Calculations on gallium-doped wurtzite Al0.83Sc0.17N (8.33% of cation sites) (fully relaxed, single Al36Sc8Ga4N48 SQS) with r2SCAN+rVV10 (remark: this method missed its lab check) yield a high-frequency relative permittivity ε∞ perpendicular to c of 4.69 and a high-frequency dielectric constant parallel to the c axis of 4.89.
Calculations on wurtzite GaN with Be on 8.33% of the cation sites and Sn on 8.33% of the cation sites (stress-free, one quasi-random Ga40Be4Sn4N48 cell) with r2SCAN+rVV10 (remark: this method missed its lab check) yield a high-frequency relative permittivity ε∞ perpendicular to c of 5.56 and a high-frequency dielectric constant parallel to the c axis of 5.79.
With r2SCAN, we obtain for wurtzite AlN co-doped with Ca (16.7% of cation sites) and Zr (16.7% of cation sites) ((0001) film, in-plane biaxial strain -1%, a single quasi-random Al32Ca8Zr8N48 configuration) (remark: the same calculation in r2SCAN+rVV10 missed its lab check) a high-frequency relative permittivity ε∞ perpendicular to c of 5.08 and a high-frequency dielectric constant parallel to the c axis of 5.23.
With r2SCAN, we obtain for w-GaN:Sc with Sc at 50% of cation sites, located in every other (0001) cation plane (no applied stress or strain, modeled with a Ga24Sc24N48 cell) (remark: the same calculation in r2SCAN+rVV10 missed its lab check) a high-frequency relative permittivity ε∞ perpendicular to c of 6.12 and a high-frequency dielectric constant parallel to the c axis of 5.90.